* Nb5Ge3 [Fmmm], neutral Nb vacancy (4-fold site), 32-atom cell, Nb-rich: PET-OMat-S (machine-learned potential) E_f 1.54 eV
* GeSi2 [Cm], neutral Si vacancy (site 3 of 8), 36-atom cell, Ge-rich: MACE-MPA-0 (machine-learned potential) E_f 2.66 eV
* ordered InSe0.75S0.25 [P3m1, trigonal], point defect V_S×, 32-atom cell, chemical potentials of the pure elements: PET-OMAD-S+D3(BJ) (machine-learned potential) E_f 2.72 eV
* Au4Y3 [R-3, rhombohedral], point defect V_Au× (site 3 of 3), gold-rich, 28 atoms/cell: PET-MAD-S 1.6 (machine-learned potential) E_f 1.97 eV
* PdAu [R-3m], neutral Pd-on-Au antisite, 32-atom cell, Au-rich: r2SCAN+rVV10 (remark: doubtful: it includes the strain energy of another functional's geometry) E_f 0.28 eV
* ordered Hg0.5Zn0.5S0.5Se0.5 [R3m, rhombohedral], point defect V_Hg×, 28-atom cell, chemical potentials of the pure elements: DFT (PBE) (remark: doubtful: it includes the strain energy of another functional's geometry) E_f 0.70 eV
* PdIrGe [P4/nmm, tetragonal], point defect V_Ir×, 24-atom cell, chemical potentials of the pure elements: DFT (PBEsol) (remark: doubtful: the cell's symmetry or starting geometry may have kept it from a lower structure) E_f 0.51 eV
* SnZnN2 [R3m, rhombohedral], point defect Sn_Zn×, 28-atom cell, chemical potentials of the pure elements: RPBE (remark: doubtful: it includes the strain energy of another functional's geometry) E_f 2.06 eV
* SnC [P6_3mc, hexagonal], point defect V_C× (site 2 of 2), carbon-rich, 32 atoms/cell: PET-OMAD-S (machine-learned potential) E_f 0.02 eV
* Li2Mg [Cmcm], neutral Mg vacancy, 36-atom cell, Li-rich: DFT (PBE) E_f 0.51 eV
* Sn2RbKO3 [R-3m, rhombohedral], point defect V_O×, 28-atom cell, chemical potentials of the pure elements: MACE-MPA-0+D3(BJ) (machine-learned potential) E_f 4.08 eV
* PdTaNbS6 [Cm], neutral H interstitial, 27-atom cell, from the pure elements: r2SCAN+D3(BJ) E_f 0.10 eV